DFT results

Y2ScAu2 in No. 127, neutral O in an interstitial position, 30-atom cell; r2SCAN; largest shift of a host atom: 0.250 Å
La2Se2HF in No. 187, neutral native La interstitial, 24-atom cell; r2SCAN; largest shift of a host atom: 1.290 Å
Sn2Ge6Se7Te in No. 6, neutral native Te interstitial, 32-atom cell; r²SCAN+rVV10; largest shift of a host atom: 1.255 Å
Si5C3 in No. 156, neutral Li in an interstitial position, 32-atom cell; r2SCAN; largest shift of a host atom: 0.451 Å
In2Al5Sb7 in No. 119, neutral Cu in an interstitial position, 28-atom cell; r2SCAN; largest shift of a host atom: 0.327 Å
hexagonal Rb2GeF6 in No. 186, neutral native Rb interstitial, 36-atom cell; r2SCAN; largest shift of a host atom: 1.059 Å
SnSTe in No. 5, neutral H in an interstitial position, 24-atom cell; r2SCAN; largest shift of a host atom: 0.459 Å
K3CrH6 in Fm-3m, neutral Cr interstitial, 40-atom cell; r2SCAN; largest shift of a host atom: 1.014 Å
Y2PdGa7 in P4mm, neutral H interstitial, 30-atom cell; r2SCAN; largest shift of a host atom: 0.162 Å
Pb3Sn2S5 in No. 71, neutral H in an interstitial position, 30-atom cell; r2SCAN; largest shift of a host atom: 0.519 Å
TaFePt14 in No. 123, neutral O in an interstitial position, 32-atom cell; PBEsol; largest shift of a host atom: 0.348 Å
Ta2MoVS8 in No. 25, neutral H in an interstitial position, 24-atom cell; r²SCAN+D3(BJ); largest shift of a host atom: 0.158 Å
MgMnAu14 in No. 123, neutral H in an interstitial position, 32-atom cell; r2SCAN; largest shift of a host atom: 0.076 Å
In3Al3N2As4 in No. 156, neutral In-site vacancy (next to 3 N), 36-atom cell; r2SCAN; largest shift of a host atom: 0.528 Å
Ag3VSe4 in No. 215, neutral native Ag interstitial, 32-atom cell; r2SCAN; largest shift of a host atom: 0.179 Å
Hf2TiGe2 in No. 127, neutral N in an interstitial position, 30-atom cell; r2SCAN; largest shift of a host atom: 0.095 Å